DFT results

Calculations on a Lu-for-Pd substitution in PdTa (P4/nmm) (1 in 16) with r2SCAN+SOC yield a density of states within about 0.4 eV of the Fermi energy of 0.664 states/eV per atom. Calculations on a neutral Se-site vacancy in S6Se2Ta3W (Imm2) (24-atom cell) with r2SCAN+rVV10+SOC yield a density of states within about 0.4 eV of the Fermi energy of 0.337 states/eV per atom. Calculations on a neutral La vacancy in SrLaRu2Si2 (P4mm) (24-atom cell) with HSE12s yield a density of states within about 0.4 eV of the Fermi energy of 0.386 states/eV per atom. With r2SCAN+rVV10, we obtain for a Co-for-Pd substitution in NbPdSi (Pnma) (1 in 8) a density of states within about 0.4 eV of the Fermi energy of 0.536 states/eV per atom. Calculations on neutral interstitial H in Cu2Ge4NbV (P4mm) (32-atom cell) with DFT-PBEsol yield a density of states within about 0.4 eV of the Fermi energy of 0.337 states/eV per atom. With DFT-PBEsol, we obtain for HfNb2Ni4Si8Ta (I4mm) a density of states within about 0.4 eV of the Fermi energy of 0.582 states/eV per atom, a spin polarization near EF of -1.52 %, a max. atomic spin moment ms of 0.078 Bohr magnetons and an enthalpy of mixing ΔH_mix from the P4mm end members HfNbNi2Si4 and TaNbNi2Si4 of 1.902 meV/atom. With r2SCAN+rVV10, we obtain for a Nb-for-Fe substitution in L12 FeNi3 (Pm-3m) (1 in 8) a density of states within about 0.4 eV of the Fermi energy of 0.593 states/eV per atom, a spin polarization near EF of -52.84 %, a net spin magnetization integrated over the cell of 37.69 Bohr magnetons and a max. atomic spin moment ms of 3.293 Bohr magnetons. With DFT-r2SCAN, we obtain for neutral antisite Sr on the In sublattice in Bi2InSr (P4/mmm) (32-atom cell) a density of states within about 0.4 eV of the Fermi energy of 0.427 states/eV per atom.